At the GGA-PBEsol level, the (11-20) surface of rhombohedral AlAsCdSe (No. 160) (8.2 Å film) shows an E$_{surf}$ of 0.5 J/m². According to r²SCAN, the (010) surface of TaPd2 (Immm) (3.8 Å film) has an E$_{surf}$ of 2.5 J/m². According to r²SCAN, the (100) surface of tetragonal Ag$_{2}$AuIn (No. 119) (8.3 Å film) has an E$_{surf}$ of 0.9 J/m². At the GGA-PBEsol level, H2KMnO5P(100) surface (Pmn2_1, orthorhombic) (5.7 Å thick film) (remark: not the ground state) shows an E$_{surf}$ of 0.4 J/m². According to LDA, the (11-20) surface of rhombohedral MgNZr$_{2}$ (No. 160) (9.8 Å film) (remark: doubtful: it includes the strain energy of another functional's geometry) has an E$_{surf}$ of 1.8 J/m². At the optB88-vdW level, the (11-20) surface of BaPdInGa (R3m) (4.5 Å film) (remark: doubtful: it includes the strain energy of another functional's geometry) shows an E$_{surf}$ of 0.8 J/m². At the EAM (force field) level, the (010) surface of orthorhombic Mo$_{11}$Ti (No. 65) (6.6 Å film) shows an E$_{surf}$ of 2.2 J/m². At the r²SCAN level, the (010) surface of monoclinic ordered In$_{0.8}$Ga$_{0.2}$P$_{0.2}$As$_{0.8}$ (No. 8) (8.4 Å film) shows an E$_{surf}$ of 0.6 J/m². At the GGA-PBEsol level, the (010) surface of monoclinic Ba$_{2}$Cu$_{2}$S$_{5}$Th (No. 12) (8.1 Å film) shows an E$_{surf}$ of 0.8 J/m². According to PET-MAD-S 1.6 (machine-learned potential), the (001) surface of tetragonal CuZr$_{8}$ (No. 139) (6.3 Å film) has an E$_{surf}$ of 1.6 J/m². According to HSE06, the (010) surface of orthorhombic ordered In$_{0.6}$Ga$_{0.4}$P$_{0.2}$Sb$_{0.8}$ (No. 44) (8.8 Å film) (remark: doubtful: it includes the strain energy of another functional's geometry) has an E$_{surf}$ of 0.5 J/m². At the GGA-PBEsol level, the (11-20) surface of hexagonal AlCuTi (No. 187) (4.2 Å film) shows an E$_{surf}$ of 1.9 J/m². At the GGA-PBEsol level, the (100) surface of Ta2Pd4Au3 (C2/m) (8.4 Å film) shows an E$_{surf}$ of 2.5 J/m². At the HISS level, the (010) surface of orthorhombic Co$_{6}$FeMn$_{5}$ (No. 65) (6.0 Å film) (remark: doubtful: it includes the strain energy of another functional's geometry) shows an E$_{surf}$ of 1.0 J/m². At the PET-OMat-S (machine-learned potential) level, the (100) surface of tetragonal AuLaPtSi$_{2}$ (No. 129) (8.6 Å film) shows an E$_{surf}$ of 1.1 J/m². According to PET-OMat-S (machine-learned potential), the (010) surface of orthorhombic CrMo (No. 65) (8.5 Å film) has an E$_{surf}$ of 2.7 J/m². At the MACE-MPA-0 (machine-learned potential) level, the (11-20) surface of trigonal AgCoRu$_{2}$ (No. 156) (6.7 Å film) shows an E$_{surf}$ of 1.8 J/m². According to r²SCAN+SOC, the (100) surface of monoclinic Ag$_{3}$GaMgZn (No. 11) (14.8 Å film) has an E$_{surf}$ of 1.0 J/m². At the r²SCAN+SOC level, the (101) surface of Sr4IrAu (P4/mmm) (16.9 Å film) (remark: doubtful: it includes the strain energy of another functional's geometry) shows an E$_{surf}$ of 0.5 J/m². According to HSE12s, the (001) surface of monoclinic CdNaO$_{2}$Rb (No. 15) (9.6 Å film) (remark: doubtful: it includes the strain energy of another functional's geometry) has an E$_{surf}$ of 0.5 J/m². At the LDA level, the (11-20) surface of TlAsTe2 (R3m) (10.4 Å film) (remark: doubtful: it includes the strain energy of another functional's geometry) shows an E$_{surf}$ of 0.4 J/m². At the HSE06 level, the (10-10) surface of YbZnSn (P63mc) (15.9 Å film) (remark: doubtful: it includes the strain energy of another functional's geometry) shows an E$_{surf}$ of 1.3 J/m². According to mBEEF, the (100) surface of orthorhombic perovskite AlO$_{3}$Sc (10.4 Å film) (remark: doubtful: it includes the strain energy of another functional's geometry) has an E$_{surf}$ of 1.7 J/m². At the MACE-MPA-0 (machine-learned potential) level, the (11-20) surface of rhombohedral AlBaZn$_{2}$ (No. 160) (4.3 Å film) shows an E$_{surf}$ of 0.6 J/m².